r2SCAN+rVV10 gives orthorhombic Y2ScTe3 (Immm) a shortest Sc–Te bond length of 2.94 Å and a shortest Y–Te bond length of 3.03 Å. r2SCAN gives V2MnNiIr2Al2 (P-4m2) an unscreened Drude plasma energy of 3.82 eV, a lowest of the three principal unscreened plasma energies of 3.34 eV, a lowest plasmon energy of 19.76 eV, an α_s (opaque sample) of 44 %, a light transmittance τ_v of a 10 nm layer of 22 % and an energy width ΔE of the hyperbolic window of 0.00 eV. r2SCAN + spin-orbit coupling gives triclinic C12H11NO3 (P-1) a hole-band spin splitting of 0.00 meV, a valence-band spin-splitting coefficient α of 0.00 eV Å, a spin splitting of the conduction band of 0.00 meV and a conduction-band spin-splitting coefficient α of 0.00 eV Å. HSE06 gives tetragonal NaLaW2O8 (I-4) a calculated electronic band gap of 5.71 eV. Experiment gives NaLaW2O8 (I41/a) an optical gap of 4.07 eV (powder, UV absorption spectroscopy).